Computed values

1. delafossite AgAlO2 (space group #166), vacant silver site, in equilibrium with the phases into which the crystal would decompose: r2SCAN with HSE06 band edges defect formation enthalpy with the Fermi energy at midgap 0.83 eV
2. lithium magnesium ruthenium hydride (LiMg2RuH7) (space group #194), vacant ruthenium site: hybrid DFT (HSE06) (remark: further charges may be stable) (2+/0) CTL above the VBM 2.76 eV, (2+/0) CTL below the CBM 1.78 eV, (0/2-) CTL above the VBM 3.56 eV, (0/2-) CTL below the CBM 0.99 eV
3. ordered Ba0.25Sr0.75O (space group #65), fluorine on the oxygen site, site 4h at 0.26 0 0.5: r2SCAN with HSE06 band edges (+/0) CTL above the VBM 4.16 eV, (+/0) CTL below the CBM 0.01 eV
4. Y6SeO12 (space group #148), carbon on the oxygen site, site 18f at 0.03 0.23 0.4, in equilibrium with the phases into which the crystal would decompose: r2SCAN with HSE06 band edges (remark: further charges may be stable) defect formation enthalpy with the Fermi energy at midgap 9.37 eV
5. β-Ga2O3, magnesium on the gallium site neighboring carbon on the oxygen site: hybrid DFT (HSE06) (remark: the host may rearrange around C_O–Mg_Ga(+3)) metastable (4+/3+) CTL above the VBM 1.89 eV, metastable (4+/3+) CTL below the CBM 2.29 eV
6. Ca3Ge2As4 (space group P21/c): r2SCAN with HSE06 band edges Fermi-level limit for hole doping measured upward from the top of the valence band -0.49 eV, n-type doping limit (E_CBM − E_F) -0.14 eV
7. zirconium palladium phosphide (Zr5Pd9P7) (space group #38), (010) surface, terminated by half a plane of Zr, with P beneath: DFT (r2SCAN) work function Φ 3.54 eV
8. LaGaTe2 (space group P21/m), O on Te's site, site 2e at 0.7 0.25 0.42: r2SCAN+rVV10 with HSE06 band edges (remark: further charges may be stable) zero-phonon transition energy for hole capture by the q = -2 defect 1.16 eV, Franck-Condon shift d_FC for capture of a hole by a center of charge -2 0.33 eV, mean phonon energy ħω for hole capture at q = -2 14 meV, lower limit of the Huang-Rhys parameter for hole capture at q = -2 22.7, classical activation energy for non-radiative capture of a hole by the defect with charge -2 0.53 eV, peak emission energy E_em for hole capture at charge -2 (if radiative) 0.83 eV
9. strontium zinc sulfide (Sr2ZnS3) (space group #62), lithium on the strontium site, site 4c at 0.24 0.25 0.96: r2SCAN with HSE06 band edges (remark: further charges may be stable) ZPL energy for electron capture by the 0 charge state 2.85 eV, reorganization energy for electron capture by the q = 0 defect 0.65 eV, average phonon energy for electron capture in charge state 0 26 meV, lower bound on the Huang–Rhys factor S for electron capture in charge state 0 25.1, classical barrier for nonradiative electron capture in the 0 charge state 1.87 eV, emission peak energy for radiative electron capture in charge state 0 2.20 eV
10. intermetallic BaTl2 (space group #194), (10-10) surface, terminated by half a plane of Ba, with Tl beneath: DFT (r2SCAN) mean in-plane tensile surface stress 0.9 N/m
11. strontium iron arsenide (SrFe2As2) (space group #139), neutral vacant strontium site, Sr-rich: DFT (r2SCAN) formation energy before geometry optimization 3.36 eV, Δμ_tot 0.0 μ_B
12. La2OSeF2 (space group R-3m), F vacancy, site 6c at 0 0 0.35, in the growth that favours it most: r2SCAN with HSE06 band edges ΔE_f(q = +1) with the Fermi energy at the VBM -2.29 eV
13. Pd2CrO6 (space group P-1): r2SCAN+rVV10 theoretical monolayer band gap 0.30 eV, theoretical minimum spin-conserving direct band gap of the monolayer 0.45 eV
14. Mg0.75Ag0.25Te (space group #186), disordered solid solution: r2SCAN+rVV10 heat of formation -0.69 eV/atom
15. Al2CS (space group #122), boron on the carbon site, in the growth that favours it most: r2SCAN with HSE06 band edges defect formation enthalpy with the Fermi energy at midgap 2.02 eV
16. Y3Ir2PdIn2Sn (space group #38), (011) surface, In-terminated, with Ir beneath: DFT (r2SCAN) work function Φ 4.16 eV
17. O3-type NaCrO2, (10-14) surface, O-terminated, with NaCr beneath: r2SCAN+U surface formation energy 1.07 J/m2
18. Sr2ZnMoO6 (space group I4/m), Zn on Sr's site, in the growth that favours it most: r2SCAN with HSE06 band edges defect formation enthalpy with the Fermi energy at midgap 2.48 eV
19. intermetallic Zr4Co2In4Sn (space group #10), (001) surface, terminated by half a plane of Sn, with ZrIn beneath: DFT (r2SCAN) sphere-integrated magnetisation of the outermost cobalt atoms 1.06 μ_B
20. thallium vanadium oxide (Tl4V2O7) (space group #164), (10-10) surface, terminated by 2 Tl, with O beneath: DFT (r2SCAN) outward shift δz of outer Tl atoms with respect to mid-slab -0.20 Å
21. C12H12Cl4Cu2N6 (space group #15), (110) surface, H-terminated, with H (out of CH2), N, H, CH (out of CH2), C and 2 C beneath: r2SCAN+rVV10 surface formation energy 0.19 J/m2
22. antiferrodistortive SrTiO3, vacant strontium site: r2SCAN with HSE06 band edges (remark: further charges may be stable; By its imaginary polar vibration the perfect crystal would distort at 0 K, and these numbers are for the undistorted form) ZPL energy for electron capture by the +2 charge state 2.87 eV, reorganization energy for electron capture by the q = +2 defect 3.12 eV
23. chromium rhodium telluride (CrRhTe4) (space group #10): r2SCAN+rVV10 theoretical monolayer band gap 0.00 eV
24. LuWO4Cl (space group #2), (111) surface, LuO-terminated, with OCl beneath: DFT (r2SCAN) outward shift δz of outer O atoms with respect to mid-slab -0.19 Å, outward shift δz of outer Lu atoms with respect to mid-slab -0.48 Å
25. CrI2Cl (space group #12): r2SCAN+U+rVV10 total magnetic moment per atom 0.75 μ_B/atom
26. 4H-SiC, diffusion of interstitial hydrogen, q=+1: CCSD(T) embedded in RPA+ (remark: The region's orbitals weren't clearly set apart from the rest in both structures, so the two regions may not be alike; this method missed its lab check) (0 0 1) in-plane migration barrier 0.60 eV
27. C14 ZrV2, (0001) surface, Zr-terminated, with V beneath: DFT (r2SCAN) work function Φ 3.44 eV
28. molybdenite (MoS2) (space group #194), interstitial tungsten: r2SCAN+rVV10 with HSE06 band edges (remark: further charges may be stable) (-/2-) CTL above the VBM 1.36 eV, (-/2-) CTL below the CBM 0.11 eV
29. P2S7 (space group #14), nitrogen on the sulfur site, site 4e at 0.03 0.65 0.82: r2SCAN+rVV10 with HSE06 band edges (+/-) CTL above the VBM 0.93 eV, (+/-) CTL below the CBM 2.03 eV
30. hexagonal Li3P (space group #194), (10-11) surface, Li-terminated, with 2 Li beneath, from the bulk band edges: DFT (r2SCAN) conduction band minimum below the vacuum level 1.92 eV
31. Pt3CuAg2 (space group P-3m1), (10-11) surface, ending in half a plane of Pt over Ag, Pt and Cu: DFT (r2SCAN) mean in-plane tensile surface stress 2.1 N/m
32. Ba3ZnRu2O9 (space group P63/mmc), (0001) surface, ending in half a plane of Zn over 3 O, from the bulk band edges: DFT (r2SCAN) conduction band minimum below the vacuum level 3.20 eV